Simulation summary

Q: What does ωB97M(2)//PBE0-D3(BJ) give for the gas-phase reaction ZrCp2(OEt)2 → ZrCp2(OEt) + OEt (remark: not checked against measurements)?
A: The bond dissociation energy at 298 K (as an enthalpy) is 399.8 kJ/mol.

Task: estimate the r2SCAN+rVV10 result for one Ni atom on free-standing monolayer 1H-MoTe2 with one Te vacancy in the upper face (at the transition state for passing through).
Answer: energy penalty for distorting the sheet 1.16 eV

Task: estimate the r2SCAN result for an interstitial As atom (As_i) in zircon-type ZrSiO4 (in the lowest form on its migration path) (remark: a rival form or path lies close; not checked against measurements).
Answer: defect relaxation volume in charge state -1 at E_F = E_VBM 15.8 Å3 and relaxation volume ΔV_rel of the -1 charge state, Fermi energy at the conduction band edge 11.4 Å3

Task: estimate the r2SCAN+rVV10 result for a freestanding HfO2 membrane with (001) faces and 6 cation layers, derived from the tetragonal P42/nmc polymorph (indexed on a 3.6 × 3.6 × 5.2 Å cell, with 4 H2O taken up on each face per 25 Å² cell) (remark: not checked against measurements; the film left that phase as it relaxed, and what it became depends on the search; some molecules are loosely bound and turn easily; sensitive to the arrangement of H).
Answer: average bond length of 3-fold coordinated O at the surface with the higher vacuum level 2.12 Å, mean QTAIM charge of O coordinated by 3 cations at the surface with the higher vacuum level -1.33 e, mean bond length of OH with 1 nearest-neighbour cation at the face of higher vacuum energy 2.10 Å, average net Bader charge of OH with 1 cation neighbor at the higher-vacuum-level surface -0.69 e, average cation–OH bond length for OH coordinated to 2 cations on the higher-vacuum-level face 2.14 Å and average Bader charge of OH bonded to 2 cations on the surface with the higher vacuum level -0.67 e

Task: estimate the ωB97M(2)//PBE0-D3(BJ) result for the gas-phase reaction SnH3(nPr) → SnH2 + C3H8 (remark: not checked against measurements).
Answer: ΔH‡ (298 K), one step 230.7 kJ/mol

Q: What does HSE06 on r2SCAN+rVV10 geometries give for the α-PbO2-type polymorph of TiO2 with 4 substitutional Sn (Ti site) per 8 TiO2 units (one quasi-random cell, stress-free) (remark: the same calculation in r2SCAN+rVV10 missed its lab check; these methods wrongly put other TiO2 phases below rutile; the α-PbO2-type cell's phonons weren't tested)?
A: The total energy referenced to the rutile polymorph is 2.6 meV per formula unit.

Q: What does B3LYP-D4/C-PCM give for the first saddle point along the In–O bond-breaking path for In(OH)2(H2O)-OIn(OH)2(H2O) (In2O3 cluster model) + HF + H3O⁺ in water (3 further explicit waters, etchant at 1 mol/L, its parts already together, a path on which the metal first binds the new group; at this point: In-F forms)?
A: The interatomic distance r(In-O) for the bond to the departing group is 2.097 Å, the magnitude of the imaginary wavenumber is 108 cm⁻¹, the indium–fluorine separation along the forming bond is 2.769 Å and the ∠(forming bond, bond to LG) is 74 °.

Task: estimate the RPBE result for [1-210] symmetric tilt grain boundary with (30-31) boundary plane in hcp Re (remark: the same calculation in r2SCAN missed its lab check; may depend on the cell's size).
Answer: E_GB 1.462 J m-2

Q: What does ωB97M-V//ωB97X-D3(BJ) give for the gas-phase ion-pair formation e⁻ + Zn(OMe) → Zn⁺ + OCH3⁻ + e⁻ (remark: not checked against measurements)?
A: The thermodynamic threshold energy at 0 K is 9.03 eV.

Task: estimate the PBE0-D3(BJ) result for the gas-phase reaction NHNH → H2 + N2 (remark: not checked against measurements).
Answer: 298 K enthalpy of reaction -167.3 kJ/mol and Δ_rS(298 K, 1 bar) 104 J/(mol K)

Q: What does B2GP-PLYP-D3(BJ)//ωB97X-D3(BJ) give for gaseous TiEt⁻ (triplet, anion of: ethyltitanium) (remark: the singlet is spin-contaminated, so the true gap is probably about twice this)?
A: The singlet energy relative to the triplet (without ZPE) is 0.50 eV.

Task: estimate the r2SCAN result for a Zn atom (bonded to 4 O; 3.20 Å from the defect) at an O vacancy (charge +2; the missing O was bonded to 3 In and 1 Zn; nearest metals Zn at 2.1 Å, In at 2.5 Å, In at 2.8 Å, In at 2.9 Å and Zn at 3.2 Å) in amorphous mixed oxide of indium, gallium and zinc in the atomic proportions 5:1:3 (remark: such values missed their lab check; a learned potential made the glass; includes a lasting rearrangement of the glass).
Answer: QCC C_Q for Zn-67 -7.9 MHz and quadrupole asymmetry parameter η 0.77

Q: What does r2SCAN+rVV10 on rescaled rev-vdW-DF2 geometries give for O at a subsurface interstitial site of Ru(0001) (1.7 O atoms/nm², most stable site up to 2.15 Å deep) (remark: the same calculation in rev-vdW-DF2 missed its lab check on pure metals)?
A: The oxygen absorption energy from H2O gas with release of H2 gas (positive = endothermic) is 2.94 eV and the relative energy (on-surface oxygen taken as zero) is 3.62 eV.

Q: What does r2SCAN give for an O atom (bonded to 1 Ga and 3 Zn; 3.54 Å from the defect) at an O vacancy holding two H (charge +2; as one H on metal and a hydroxyl; the missing O was bonded to 1 In, 1 Ga and 2 Zn; nearest metals Ga at 1.9 Å, Zn at 2.0 Å, Zn at 2.2 Å, In at 3.1 Å and Ga at 3.5 Å) in amorphous mixed oxide of indium, gallium and zinc in the atomic proportions 1:3:6 (remark: not checked against measurements; a learned potential made the glass; without the cell's charged background, about 0.2 eV higher per unit of positive charge; with the core hole its sign may differ)?
A: The O 1s binding energy shift in the initial-state approximation, relative to the O mean in the pristine film is 0.29 eV and the initial-state O 1s core-level shift (CLS) from the same atom's binding energy in the pristine structure is 0.15 eV.

Q: What does r2SCAN give for the P-C pair (P_Si–C_Si) in β-silicon nitride (charge -1, atom: P with 4 N at 1.54 to 1.69 Å, part of the defect)?
A: The net Bader charge on P in the ground state is 3.47 e.

Q: What does rev-vdW-DF2 give for CFO* → CF* + O* on Co(0001) (remark: this method missed its lab check)?
A: The E_a from the adsorbed reactant is 0.90 eV.

Q: What does optB88-vdW//rev-vdW-DF2 give for the adsorbed-state conversion of Hf(NH)Cl3 into Hf(HCl)NCl2 on (100)-oriented HfN with hafnium/nitrogen surface termination (remark: this method puts whole depositions too far uphill)?
A: The surface reaction energy ΔE, each adsorbate in its own cell is 3.16 eV.

Q: What does r2SCAN+rVV10 give for one W atom on free-standing single-layer h-BN with an SW (55-77) defect (at the transition state for passing through) (remark: the atom heals the defect)?
A: The h above the central plane of the sheet is 1.58 Å, the Bader charge on the W atom is 0.44 e, the site-projected moment of W (Hirshfeld scheme) is 1.68 μB, the spin moment of the whole cell (N↑ − N↓) is 2 μB, the shortest W-B distance is 2.14 Å and the shortest W-N distance is 2.25 Å.

Task: estimate the CCSD(T)//ωB97X-D3(BJ) result for the gas-phase dissociative electron attachment e⁻ + RhMe → Rh⁻ + CH3 (remark: not checked against measurements; a ground state's spin is unsure; an atom's spin-orbit lowering may be too small).
Answer: thermodynamic threshold energy at 0 K 1.23 eV

Task: estimate the r2SCAN on r2SCAN+rVV10 geometries result for a Si atom (bonded to H and 3 Cl) of intact adsorbed SiHCl3 on clean (001)-oriented C54 TiSi2 surface (coverage 0.64 per nm²) (remark: the thin slab distorts; the surface is metastable, as it has a lower form; at best metastable, as a reacted form is lower).
Answer: Si Bader charge (ground state) 2.77 e, QTAIM charge of Si in the presence of the core hole, including the hole's charge 1.69 e and adsorbate Bader electron gain in the core-hole state (overstates charge transfer) 1.01

Task: estimate the r2SCAN+rVV10 result for polar orthorhombic Hf0.5Zr0.5O2 (space group 29) with cation-site Sc at 6.25% and compensating O vacancies on 1.56% of the O sublattice ((001) film at 0% biaxial strain, one quasi-random Hf15Zr15Sc2O63 cell, uniform polarization reversal through the tetragonal structure) (remark: not checked against measurements).
Answer: switching barrier E_b 48.9 meV per formula unit, end-point energy difference of the switching path (final minus initial) at fixed dopant arrangement 6.3 meV per formula unit and half the switched polarization along c 50.1 μC/cm2

Task: estimate the ωB97M-V//ωB97X-D3(BJ) result for the reaction TaOI(g) → TaO(g) + I(g) (remark: not checked against measurements; includes a large, rough spin-orbit shift; a ground state's spin is unsure).
Answer: bond strength (BDE, 0 K) 2.74 eV

Task: estimate the DD-PBE0 on HSE06 geometries result for Al on Si's site in 4H-SiC (space group P63mc) (4H polytype, charge 0, spin 1/2, on the hexagonal site of Si, about C1 symmetry) (remark: the cell is far too small for this state; sensitive to the k-mesh).
Answer: total aluminum spin population 0.01 electrons, total carbon spin population 0.95 electrons and total silicon spin population 0.04 electrons

Q: What does r2SCAN+rVV10 give for the reaction Si-O + NH3 → Si-NH2 + H-O of one molecule with one Si-O bond in amorphous Si2N2O (at one 1.63 Å bond picked for a low transition state, with the attacked Si bonded to 3 O and 1 N, and the leaving O to 2 Si at an angle of 122° to the bond) (remark: not checked against measurements; a learned potential made the glass)?
A: The energy of the molecular precursor state relative to the gas-phase molecule plus the empty glass is -1.04 eV.